Calculated properties

compound, system, method, remark, "log10(net TOF / s⁻¹) at 150 °C, without competing reactions", "log10(net TOF / s⁻¹) at 250 °C, without competing reactions", "log10(net TOF / s⁻¹) at 350 °C, without competing reactions", "log10(net TOF / s⁻¹) at 450 °C, without competing reactions"
a-SiO2 with an OH site density of 4.1 sites/nm², "reaction O-H* + Ru(EtCp)(dmpd) → O-Ru(EtCp)* + Hdmpd (Ru(EtCp)(dmpd) = (2,4-dimethylpentadienyl)(ethylcyclopentadienyl)ruthenium), 1.45 nm² supercell, gas pressure 10 Pa", transition-state theory on optB88-vdW//r2SCAN+rVV10, "r2SCAN+rVV10 missed its lab check on sticking probabilities; an approximate top, which may be no true saddle; one patch of a glass that a learned potential made; the product can fall back, so it assumes a further step that takes 1 s; the slab has a lower form", -1.6, -0.2, 0.7, 1.3